First-principles data

TaNbV2O10 (Amm2), +2% biaxial strain in the (001) plane by PW91 → volume 16.3 Å³/atom
Ce3ZrO8 (C2/m, #12) by DFT (PBEsol) → mean distance from the Zr site to its 8 nearest neighbours 2.235 Å
Ni2AuCuSn4 (P2/m, #10) by SevenNet-l3i5 (machine-learned potential) → lowest optical phonon at the zone centre (negative if imaginary) 38.50 cm⁻¹
Ti2W2AlC3 (P3m1), +1% uniaxial strain along [0001] by PET-OMAD-S (machine-learned potential) → volume 11.8 Å³/atom
YScAlN3 (P3m1, #156) by AM05 (remark: doubtful: the gap is so narrow that the bands may be inverted) → electron effective mass 0.28 m_e
InGaSeTe (R3m, #160) by SevenNet-0+D3(BJ) (machine-learned potential) → bulk modulus 27 GPa
ReNiAs (F-43m, #216) by DFT (PBEsol) (remark: doubtful: differences from other cells or methods may come from unequal k-meshes, smearings or other settings; without LO-TO splitting) → highest zone-center phonon 221 cm-1
Ir3Cu3Al2 (R-3m) by DFT (PBE) → formation energy -0.14 eV/atom
WAs (I41md) by rev-vdW-DF2 → density of states within about 0.2 eV of the Fermi level 0.662 states/eV per atom, mean Fermi velocity 3.969 10⁵ m/s
Cu6SnGe (Pmm2, #25) by DFT (PBE) → lattice constant a 4.284 Å, lattice constant b 5.538 Å, lattice constant c 4.670 Å, density 8.584 g/cm³, mean distance to the nearest neighbour 2.630 Å
Ga2AsBi (P3m1, #156), uniaxial strain ∥ [1-100]: -2% by SevenNet-0 (machine-learned potential) → volume 28.0 Å³/atom
MnRhGe (P-62m, #189) by WC → magnetic moment 1.30 μB/atom
Sc2GeSiO7 (Cm, #8), ε_biax = +1.6% in the (001) plane by DFT (PBE) → computed band gap 4.44 eV
GeSi3O8 (Immm, #71), 2 GPa by MACE-MPA-0 (machine-learned potential) → lowest optical phonon at the zone centre (negative if imaginary) 212.9 cm⁻¹
Sb4Se3Te3 (Pm, #6) by PBE+D3(BJ) (remark: doubtful: the gap is so narrow that the bands may be inverted) → electron effective mass 0.30 m_e
TiNb2TaC4 (P2/m, #10) by DFT (PBE) → lattice constant a 5.440 Å, lattice constant b 3.143 Å, lattice constant c 5.451 Å, density 8.743 g/cm³, mean distance to the nearest neighbour 2.213 Å, β of the conventional cell 109.5 °
WMo3N2 (Imm2, #44) by DFT (PBE) → longest distance from N to its first shell of neighbours 2.144 Å
1:2 ordered perovskite Ba3MgNb2O9, -3.6% strain along [0001], no Poisson relaxation by rVV10 → computed band gap 2.77 eV
CdAl2O4 (Fd-3m), on the lattice of ZnAl2O4 by r2SCAN+D3(BJ) → electron effective mass 0.38 m_e
Mg3B5C (Amm2, #38), ε_biax = +2.4% in the (010) plane by r2SCAN meta-GGA → density of states within about 0.2 eV of the Fermi level 0.150 states/eV per atom
GeSb2S2Te2 (R3m, #160) by rev-vdW-DF2 → volume 26.4 Å³/atom
W3Ag (P2/m, #10) by EAM (force field) (remark: without LO-TO splitting) → highest zone-center phonon 223 cm-1
BaPbZr2O6 (I4mm, #107), uniaxial strain ∥ [100]: +1% by DFT (PBEsol) → volume 14.7 Å³/atom
TaNbAs2 (Imm2) by DFT (PBEsol) → lowest optical phonon at the zone centre (negative if imaginary) 133.4 cm⁻¹